Computed values

With r2SCAN (VASP), we obtain for oxygen adsorbed on a single atomic layer of rhodium on iridium (111) after a dose of 30 langmuir of O₂ at 200 kelvin an adsorption energy of the last O atoms of -1.69 eV and a mean O adsorption energy of -1.91 eV.
Calculations on Si hopping along O-Si⁴⁺-O at a rough Si(001)/SiO2 interface (around 8: Si-O-Si 128° and 133°) at +1.5% strain with r2SCAN (VASP, on a learned potential's structure) yield a formation energy relative to the atom in crystalline Si of 2.50 eV.
Calculations on a Σ17(410) copper grain boundary with sulfur segregated to interstitial site 1 with LDA (SIESTA, on a learned potential's structure, single-ζ) yield a specific resistance of 0.695 fΩ m².
With the mean of r2SCAN and BEEF-vdW, we obtain for O2 on Pt(111) at +2% strain, with oxygen at 3/4 ML a O2 dissociation barrier of 1.52 eV, a O2 dissociative adsorption energy of 1.05 eV and a work function before O2 arrives of 6.50 eV.